Simulation summary

Compound  Symmetry  System  Method  Result  experiment
VMoC2  R-3m  -  r2SCAN  E_form -0.20 eV/atom  -
NiGaO(AsO4)  C2/c  -  r2SCAN+U  magnetic moment 0.00 μB per atom  -
CsFe2Te3  Cmcm  transition: Néel  r2SCAN linear response  linear-response Curie–Weiss temperature ΘCW -888 K; linear-response magnon bandwidth W 260 meV; linear-response magnon speed 76.2 km/s  -
Cs2SO4  C2/m  -  PBE  E_form -1.85 eV/atom  Cs2SO4 (Pnma): formation enthalpy = -1442.4 kJ/mol, or -2.1356 eV/atom (298.15 K, solution calorimetry cycle)
VMnB8  C2/m  -  r2SCAN  density 4.27 g cm⁻³; atomisation energy per atom 6.03 eV/atom; Fermi-level density of states 0.16 per eV per atom  -
ilmenite-type AgSbO3  -  -  r2SCAN  density 6.67 g cm⁻³; energy relative to the most stable decomposition products 19 meV atom⁻¹; atomisation energy per atom 3.92 eV/atom  -
Pb2HgF6  P31c  -  PBEsol  magnetic moment 0.00 μB per atom  -
MgTiOsPt  F-43m  -  PBE  magnetic moment 0.00 μB per atom  -